## tetragonal Cd4BeTe5 [I-4, no. 82]
B3LYP results
magnetic moment: 0.00 μB per atom

## NiFeO(PO4) [Pnma]
r2SCAN+U results
magnetic moment: 0.00 μB per atom

## CaAcZn2 [Fm-3m]
r2SCAN results
magnetic moment: 0.00 μB per atom

## Pb3TiO5 [P21]
r2SCANh results
magnetic moment: 0.00 μB per atom